* PuOF (space group P4/nmm): GGA-PBEsol (remark: doubtful) density of states within about 0.4 eV of the Fermi level 1.584 states/eV per atom, spin polarisation near the Fermi level 100 %